Calculated properties

Formula  System  Functional  Remark  Result
a-GaZnO (Ga:Zn = 2:1)  Ga atom (bonded to 4 O at 1.81 to 1.87 Å) (the 2nd highest in coupling of 3 such), quenched structure 3, no defects  r2SCAN with semicore states  such values missed their lab check; a learned potential made the glass  ⁷¹Ga QCC (C_Q) 16.3 MHz
amorphous In-Ga-Zn oxide (In:Ga:Zn = 2:3:1)  Ga atom (bonded to 4 O at 1.82 to 1.88 Å) (the higher in coupling of 2 such), defect-free, quenched sample 8  r2SCAN with semicore states  such values missed their lab check; a learned potential made the glass  ⁷¹Ga QCC (C_Q) 15.9 MHz
amorphous mixed oxide of indium, gallium and zinc in the atomic proportions 1:4:1  Ga atom (bonded to 4 O at 1.83 to 1.95 Å) (the 3rd highest in coupling of 3 such), quenched structure 7, no defects  r2SCAN with semicore states  such values missed their lab check; a learned potential made the glass; the sign means little, as η is near 1  ⁷¹Ga QCC (C_Q) 17.7 MHz
amorphous Ga-Zn oxide (Ga:Zn = 5:1)  Ga atom (bonded to 4 O; 3.25 Å from the defect) at an O vacancy holding one H (charge -1; as H on metal; the missing O was bonded to 3 Ga; nearest metals Ga at 1.6 Å, Ga at 1.7 Å, Ga at 2.2 Å, Ga at 3.2 Å and Ga at 3.3 Å)  r2SCAN  such values missed their lab check; a learned potential made the glass; metals trap two of the electrons; the sign means little, as η is near 1  ⁷¹Ga QCC (C_Q) -18.9 MHz; EFG asymmetry parameter η 0.97